compound  symmetry  functional  remark  result
RbPd2S3  R-3m  r2SCAN shifted to the HSE06 gap  -  refractive index at 589 nm (across c) 4.73; refractive index at 589 nm (along c) 2.80
InVBr4  C2/m  r2SCAN+U+rVV10  -  formation energy -0.97 eV per atom
V2RuIr5  Pbam  r²SCAN  -  mean Bader charge (V) 1.38 e; mean Bader charge (Ru) -0.07 e; mean Bader charge (Ir) -0.54 e
ScCrTeO6  P-31c  r2SCAN+U  -  distance to the next valence band of its spin 0.00 eV
ZrTa3N6  P2_1/m  r²SCAN  -  states at Fermi level with spin-orbit coupling 0.17 per eV per atom; cohesive energy with spin-orbit coupling 7.06 eV/atom
NaLiNpO4  Imma  r2SCAN+U  -  net magnetic moment 0.00 μB per atom
La4Rh3Zn  Pmm2  r²SCAN  metallic, and in good metals electrons carry most of the heat  bulk over shear modulus 5.10; longitudinal sound speed 3.25 km/s; transverse sound speed 1.28 km/s; mean sound speed 1.45 km/s; Debye temperature 149 K; minimum lattice thermal conductivity 0.38 W/(m K)
CrSnF5  Immm  r2SCAN+U  -  distance to the next valence band of its spin 0.72 eV